formula	case	theory	remark	mean energy over all O sites, relative to the most stable form found (charge +2, each only locally relaxed) [eV]
V_O in a-In-Zn-O (In:Zn = 1:2)	156-atom supercell, sample 5	r2SCAN meta-GGA	a learned potential made the glass; not checked against measurements	1.48